DFT results

Calculations on Ti2ZrWN2 [Amm2] with PET-OMAD-S (machine-learned potential) yield a volume of 12.8 Å³ per atom.